Crystal & Symmetry & System & Functional & Remark & Result \\
\hline
an O vacancy holding one H in amorphous InGaZnO4 (cooled at 3 K/ps) & - & charge -1, with H bonded to Zn at 1.78 Å, In at 1.93 Å, Zn at 2.16 Å, and 2.55 Å from the nearest O & r2SCAN meta-GGA & a learned potential made the glass; this method's wavenumbers just missed their lab check & highest harmonic vibrational frequency of H 1328 1/cm; H Bader charge -0.48 e \\
the reaction CH3CHCH2* → CH3CHCH* + H* on N/Ti-terminated TiN(100) & - & - & r²SCAN+rVV10//rev-vdW-DF2 & not checked against measurements & ΔE$_{rxn}$ (species adsorbed separately) 0.85 eV \\
amorphous multicomponent oxide with In, Ga and Zn cations in a mole ratio of 2:1:3 & - & In atom (neighbours O at 2.14, 2.19, 2.21 and 2.27 Å; H at 1.84 Å; nearest metal Ga at 3.13 Å; 1.84 Å from the defect) at an O vacancy holding one H (charge +1; as H on metal; the missing O was bonded to 2 In, 1 Ga and 1 Zn; nearest metals In at 2.1 Å, In at 2.3 Å, Ga at 2.3 Å, Zn at 3.0 Å and Zn at 3.4 Å) & r²SCAN ΔSCF & not checked against measurements; a learned potential made the glass; without the cell's charged background, about 0.2 eV higher per unit of positive charge & indium 3d core-level binding energy minus its mean value in the film without defects 0.23 eV \\
wurtzite GaN & P63mc & interstitial H, charge 0, spin 1/2, about C3v symmetry, nucleus: Ga with 4 N at 1.95 to 1.98 Å and 1 H at 2.05 Å, 2.05 Å from the atom with the most spin, mean of 3 alike & HSE06 hybrid DFT & this charge is never the stable one; the isotropic part lacks core polarization & ⁶⁹Ga A-tensor eigenvalue of least magnitude -72.6 MHz; gallium-69 hyperfine parameter along the principal axis of second-strongest coupling -83.5 MHz; ⁶⁹Ga principal hyperfine coupling constant (largest in magnitude) -83.8 MHz \\
SiC & P6$_3$mc, #186 & substitutional B on the C site at the C-core vacancy-type Frank partial, 4H polytype, Burgers vector 1/4[0001], line along ⟨11-20⟩, fault plane (0001), lowest core structure found, one defect per 12.3 Å of line & dielectric-dependent r²SCAN hybrid on r²SCAN geometries & the same calculation in r2SCAN missed its lab check in Si & dislocation binding energy with the Fermi level at the middle of the band gap, positive if attractive, defect charge -1 in the bulk and 0 at the dislocation core 2.30 eV \\
interstitial B atom beneath the TaSi$_2$(10$\bar{1}$2) surface with Si termination & - & 1.0 B atoms/nm², most stable site up to 2.15 Å deep & RPBE on rescaled rev-vdW-DF2 geometries & the same calculation in rev-vdW-DF2 missed its lab check on pure metals & absorption energy of B relative to BH$_3$(g) − 3/2 H$_2$(g) (negative = exothermic) -0.40 eV; energy relative to the adsorbed state B* 0.32 eV \\
a free-standing (-111) film of 5 cation layers cut from monoclinic (P21/c) ZrO2 & - & with 4 × (O added as a peroxide) on each face per 44 Å² cell & one-shot HSE06 on r²SCAN+rVV10 orbitals and geometries & not checked against measurements; the k-mesh can miss a band edge & VBM depth below the mean vacuum level of the two faces 8.29 eV; E$_{vac}$ − E$_{CBM}$ averaged over both faces 4.13 eV; theoretical VBM–CBM gap (counting any surface states) 4.15 eV \\
H/Si(111) surface, H-covered everywhere but the reaction site & - & reaction SiH3CH3(g) → SiH3* + CH3* (dissociative adsorption) at two neighbouring top atoms (bare Si and bare Si), 1.15 nm² cell & transition-state theory on rev-vdW-DF2//r²SCAN+rVV10 & r2SCAN+rVV10 missed its lab check on barriers & log10(k/s⁻¹) from the adsorbed state at 800 °C 7.0; log10(k/s⁻¹) from the adsorbed state at 1000 °C 7.7 \\
alpha-Al$_2$O$_3$ & - & H-for-O substitution (H$_\text{O}$) & DD-RSH-CAM & this charge state isn't settled & d$_{NN}$(H–Al) at q = -2 1.60 Å; distance of the H atom from the lattice site, charge -2 1.21 Å; d$_{NN}$(H–Al) at q = -3 1.65 Å; distance of the H atom from the lattice site, charge -3 1.23 Å \\
a parallel bilayer of H-MoTe2 in AbA BcB stacking & - & under a vertical pressure of 4 GPa, sites lettered from the bottom, anions in capitals & rev-vdW-DF2 & not checked against measurements & theoretical VBM–CBM gap 0.59 eV \\
wurtzite AlN & P63mc & Hf on Al's site next to O on N's site, in its lowest form at each charge & HSE06 hybrid DFT & not checked against measurements & (0/1-) charge transition level above the VBM 4.86 eV; pressure coefficient of ε(0/-1) − E$_V$ 6 meV/GPa; ∂(E$_{CBM}$ − ε(0/-1))/∂P 37 meV/GPa \\
amorphous multicomponent oxide with In, Ga and Zn cations in a mole ratio of 1:3:2 & - & Zn atom (neighbours O at 1.99, 1.99, 1.99 and 2.01 Å; nearest metal Zn at 2.86 Å; 3.8 Å from the defect) at an O vacancy (charge +1; the missing O was bonded to 2 Ga and 1 Zn; nearest metals Ga at 1.6 Å, Ga at 1.9 Å, Zn at 2.1 Å, Zn at 3.8 Å and Ga at 3.8 Å) & LAK on r²SCAN geometries & not checked against measurements; a learned potential made the glass; the isotropic part lacks core polarization; this form is never the stable one in HSE06 & ⁶⁷Zn isotropic hyperfine parameter A$_{iso}$ 16.6 MHz; ⁶⁷Zn hyperfine principal value (smallest in magnitude) 15.0 MHz; intermediate-magnitude principal value of the ⁶⁷Zn hyperfine tensor 15.5 MHz; largest-magnitude ⁶⁷Zn A-tensor principal component 19.2 MHz \\
free-standing (100) slab of polar orthorhombic (Pca21) ZrO$_2$ with 6 cation layers & - & polar axis c, 1×2 cell, bare, doped with 1 La for Zr and 1 interstitial H per 51 Å² cell, dopants in the second cation layer & r²SCAN on r²SCAN+rVV10 geometries & not checked against measurements; includes a move of the H to the surface & ΔE$_{sol}$ (host + hexagonal La$_2$O$_3$ + H$_2$O → doped host + monoclinic ZrO$_2$) -0.421 eV per La; doping-induced change in the vacuum level difference (dopant-side surface minus opposite surface) -1.59 eV \\
gas-phase reaction PtCl2(cod) → PtCl2 + cod & - & cod: 1,5-cyclooctadiene & ωB97M-V//PBE0-D3(BJ) & not checked against measurements; spin-orbit coupling is treated only roughly & DH_298 (bond dissociation enthalpy) 304.9 kJ/mol; Gibbs free energy of reaction at 298 K and 1 bar 247 kJ/mol; Gibbs free energy of reaction at 500 K and 1 bar 209 kJ/mol; Gibbs free energy of reaction at 700 K and 1 bar 171 kJ/mol \\
non-crystalline Si$_3$N$_4$ with 4.3 surface NH$_2$ and 4.3 surface NH per square nanometer & - & bis(ethylcyclopentadienyl)ruthenium adsorbed on a full inhibitor layer of butyltrihydroxysilane (bound by Si(nBu)(OH)3 + NH2* → SiC4H11O3* + NH3; 3.4 per nm²), 1.16 nm² cell, gas at 10 Pa & transition-state theory on rev-vdW-DF2//r²SCAN+rVV10 & not checked against measurements; one patch of a glass that a learned potential made; the slab has a lower form; with estimated vibrations & log10(equilibrium coverage) of the molecularly adsorbed species at 250 °C, as a fraction of sites and with reactions neglected -6.9 \\
one Ag-for-Si substitution 0.6 Å deep in C54-type TiSi$_2$(111) with Si termination & - & axes a < b < c & r²SCAN+rVV10 on rescaled rev-vdW-DF2 geometries & the same calculation in rev-vdW-DF2 missed its lab check on pure metals; the clean surface is partly reconstructed; metastable, as a structure with a displaced host atom lies lower & formation energy of substitutional Ag on the Si site (referenced to the elemental solids) 1.14 eV; solute segregation energy (zero at the corresponding site 4.4 Å deep, negative where this site is more stable) -0.90 eV \\
one Sn atom on freestanding graphene with a single C vacancy surrounded by 3 substitutional N atoms in place of its rim atoms & - & - & r²SCAN+rVV10 & this method missed its lab check & binding energy at the most stable site, relative to the free atom (positive = bound) 4.57 eV; transition-state energy for penetration relative to the free atom 0.85 eV; most favourable site energy per Sn atom relative to bulk Sn -1.18 eV; transition-state energy for passing through the sheet, relative to bulk Sn 4.24 eV; energy of the lowest-energy site referenced to the adatom on the pristine sheet -4.10 eV; energy at the top of the pass-through path measured from the adatom state on the pristine monolayer 1.31 eV \\
the reaction CH3NH* → CH3N* + H* on Si-terminated PtSi(011) (axes b < a < c) & - & - & r²SCAN+rVV10//rev-vdW-DF2 & not checked against measurements; the surface itself rearranges & ΔE$_{rxn}$ (species adsorbed separately) 0.65 eV \\
gaseous Ga(CH2Ph)Cl2 & - & name: (benzyl)dichlorogallium & PBE0-D3(BJ)//ωB97X-D3(BJ) & not checked against measurements & AIE 8.31 eV; adiabatic electron affinity E$_{ea}$ 1.42 eV; anion vertical detachment energy 2.55 eV \\
Ir adatom on Si-terminated IrSi(011) (b < a < c setting) & - & - & rev-vdW-DF2 & - & d(Ir_ads–Si_surf), shortest 2.25 Å; nearest-neighbour distance from adsorbate Ir to surface Ir 2.57 Å \\
interstitial H in amorphous In-Ga-Zn oxide (In:Ga:Zn = 3:2:1) & - & - & HISS & a learned potential made the glass; not checked against measurements; in r2SCAN it would probably ionise first at some sites & standard deviation over sites of the lowest single-hop migration barrier for H moving between metal atoms, charge state -1 0.44 eV \\
Ru at the Σ5 (001) twist GB in bcc Mo & - & one solute atom per 0.99 nm² & r2SCAN meta-GGA & only its sign was checked against measurements & Rice-Wang change in cleavage work per impurity atom (negative when embrittling), impurity left in place on cleavage 0.35 eV; areal change in separation energy caused by the solute, with no solute rearrangement to other sites on the fracture surface 0.06 J/m² \\
gaseous RuClBr3⁺ & - & doublet, cation of: tribromochlororuthenium & ωB97X-D3(BJ) & - & Ru–Cl distance 2.116 Å; Ru(center)–Br(ligand) distance 2.249 Å; Br–Ru–Br interatomic angle 108 degrees; minimum bond angle θ(Br–Ru–Cl) 108 degrees; largest ∠Br–Ru–Cl 113 degrees \\
isolated He⁰–Zn⁰ atom pair & - & lowest electronic state found, spin-unrestricted & scalar-relativistic r²SCAN & - & number of unpaired electrons (n$_α$ − n$_β$) at r = 2 Å 0.00; number of unpaired electrons (n$_α$ − n$_β$) at r = 2.2 Å 0.00; number of unpaired electrons (n$_α$ − n$_β$) at r = 2.4 Å 0.00; number of unpaired electrons (n$_α$ − n$_β$) at r = 2.6 Å 0.00; number of unpaired electrons (n$_α$ − n$_β$) at r = 2.8 Å 0.00; number of unpaired electrons (n$_α$ − n$_β$) at r = 3 Å 0.00 \\